Calculated properties

* Sc₆Se₅S (space group C2/m): r2SCAN bulk modulus 84 GPa
* WRhPt₄ (space group Pmmm): r2SCAN bulk modulus 286 GPa